Simulation summary

Task: estimate the r2SCAN molecular dynamics result for the recoil ejection of MoF from the surface of initially bare Mo(110), then modified (added F: 4.8 per nm²) (kick along the outward normal to the group MoF as a whole with ligands that it shared with its neighbours, which has 10 Mo-Mo, 1 Mo-F and 2 F-Mo bonds to the surface and whose Mo lies 1.37 Å below the highest atom, 0.84 nm² cell at 0 K, one trajectory after a recoil of 9.81 eV).
Answer: restoring force on the MoF group at t = 14.33 fs 4.89 eV/Å, restoring force on the MoF group at t = 29.41 fs 3.30 eV/Å, restoring force on the MoF group at t = 46.13 fs 2.21 eV/Å, restoring force on the MoF group at t = 63.99 fs 2.10 eV/Å, restoring force on the MoF group at t = 86.7 fs 1.93 eV/Å and restoring force on the MoF group at t = 112.85 fs 1.54 eV/Å